Compound	Symmetry	Method	Remark	Highest zone-center phonon frequency [cm-1]
C2H6K3O8P	#2	r²SCAN+rVV10	without LO-TO splitting	3563
VP2O7	P21	r²SCAN+U	without LO-TO splitting	1257